First-principles data

Si substituting for Ru at the Σ3 (112)[1-10] symmetric tilt grain boundary in CsCl-type RuAl (one solute atom per 0.87 nm²) was studied in r2SCAN (remark: not checked against measurements; the host has moments that may be an artifact), where its segregation energy from a substitutional site in bulk RuAl (negative if bound) (most stable site) equals -0.74 eV.